Simulation summary

Within r2SCAN, LiCaBO₃ (space group Pbca, #61) is found to have a ΔE(VB1–VB2) of 0.03 eV. Within r²SCAN+rVV10, Na₂BaSnTe₄ (space group I4̄2m, #121) is found to have a ΔE(VB1–VB2) of 0.47 eV. RbNH2SO3 (space group Pbca) was studied in r2SCAN, where its ΔE(VB1–VB2) equals 0.00 eV. Within r2SCAN, Na₂AuNpO₆ (space group C2/m, #12) is found to have a ΔE(VB1–VB2) of 0.08 eV. Li₂Rh₂GeO₆ (space group C2/m, #12) was studied in r2SCAN, where its ΔE(VB1–VB2) equals 0.16 eV. Within r2SCAN, Ag₂HgSiSe₂S₂ (space group Fmm2, #42) is found to have a ΔE(VB1–VB2) of 0.46 eV. Pb₂MgTeO₈ (space group Cmmm, #65) was studied in r2SCAN, where its ΔE(VB1–VB2) equals 0.38 eV. CsS₂ (space group I4̄2d, #122) was studied in r²SCAN+rVV10, where its ΔE(VB1–VB2) equals 0.00 eV. Sb₂O₂S (space group P2₁/m, #11) was studied in r²SCAN+rVV10, where its ΔE(VB1–VB2) equals 0.09 eV. KS₃ (space group P2₁/c, #14) was studied in r²SCAN+rVV10, where its ΔE(VB1–VB2) equals 0.00 eV. Cs₂PdBi₂ (space group Cmcm, #63) was studied in r²SCAN+rVV10, where its ΔE(VB1–VB2) equals 0.00 eV. Within r²SCAN+rVV10, KSb2Se4 (space group P-1) is found to have a ΔE(VB1–VB2) of 0.27 eV. C₁₇H₁₂BrNO (space group P1̄, #2) was studied in r²SCAN+rVV10, where its ΔE(VB1–VB2) equals 0.04 eV. Within r²SCAN+rVV10, C₁₆H₁₅Br₃S₂ (space group P1̄, #2) is found to have a ΔE(VB1–VB2) of 0.10 eV. H₂Te₂O₃F₄ (space group Fdd2, #43) was studied in r²SCAN+rVV10, where its ΔE(VB1–VB2) equals 0.00 eV. Within r2SCAN, NaCa₂GaF₈ (space group Cmmm, #65) is found to have a ΔE(VB1–VB2) of 0.00 eV.